At the vdW-DF-C09 level, a neutral Sc-site vacancy (site 3 of 4) in Sc7Cl10 (scandium chloride) (C2/m) (51-atom cell) shows a density of states within about 0.4 eV of the Fermi level of 0.523 states/eV per atom.